Simulation summary

Crystal; Symmetry; System; Functional; Result
NaBaPdH3(10-11); #194; a half layer of Na termination above BaH; DFT (r2SCAN); outward relaxation of surface Na atoms relative to the slab center -0.35 Å
germanium telluride (GeTe); #166; (0001) surface plane, Te termination above Ge; r²SCAN+rVV10; outward relaxation of surface Te atoms relative to the slab center 0.00 Å
NaCl-type thorium monoantimonide(110); -; ThSb termination above ThSb; r²SCAN+rVV10; "outward relaxation of surface Th atoms relative to the slab center -0.26 Å; outward relaxation of surface Sb atoms relative to the slab center 0.14 Å"
AgAsS(101); #62; S termination above Ag; DFT (r2SCAN); outward relaxation of surface S atoms relative to the slab center 0.19 Å
ZrPtSi(100); #62; Zr termination above Pt; DFT (r2SCAN); outward relaxation of surface Zr atoms relative to the slab center -0.23 Å
CuBSe2(110); #12; a half layer of Cu termination above Se; DFT (r2SCAN); outward relaxation of surface Cu atoms relative to the slab center -1.18 Å
ScHfN2(10-11); #166; a half layer of Sc termination above N; DFT (r2SCAN); outward relaxation of surface Sc atoms relative to the slab center -0.15 Å
Pd2B(110); #58; Pd termination above Pd and 2 B; DFT (r2SCAN); outward relaxation of surface Pd atoms relative to the slab center -0.12 Å
double perovskite barium indium tantalate(111); -; a half layer of In termination above BaO3; DFT (r2SCAN); outward relaxation of surface In atoms relative to the slab center -0.43 Å
Y3Co; Pnma; (100) surface, ending in 2 Y over Co; DFT (r2SCAN); outward relaxation of surface Y atoms relative to the slab center -0.25 Å
TaIrSi; Pnma; (210) surface, ending in Si over Ta; DFT (r2SCAN); outward relaxation of surface Si atoms relative to the slab center 0.04 Å
C8H10K2N2Zn(010); #15; 2 H termination above a half layer of H and 2 C; r²SCAN+rVV10; outward relaxation of surface H atoms relative to the slab center 0.05 Å
Ti2MnGa(101); #123; a half layer of Mn termination above Ti; DFT (r2SCAN); outward relaxation of surface Mn atoms relative to the slab center -0.34 Å
Pt3Ga(110); #140; a half layer of Pt termination above Pt; DFT (r2SCAN); outward relaxation of surface Pt atoms relative to the slab center -0.28 Å
LaOs4B4; P42/n; (100) surface, ending in B over B and Os; DFT (r2SCAN); outward relaxation of surface B atoms relative to the slab center -0.35 Å
nickel carbodiimide (NiCN2); #194; (10-10) surface plane, CN2 termination above 2 Ni; DFT (r2SCAN); "outward relaxation of surface C atoms relative to the slab center -0.06 Å; outward relaxation of surface N atoms relative to the slab center -0.09 Å"